Calculated properties

NiMnF6 in R-3, #148 (transition: Curie) was studied in r2SCAN+U fit to orders, Monte Carlo, where its Curie temperature from energy mapping equals 45 K. When it is measured, the Curie temperature is 39 K (ordered VF3 type).